ScHfTaO₆ (P-31c) by LDA+U -> mean electron mass 1.11 m_e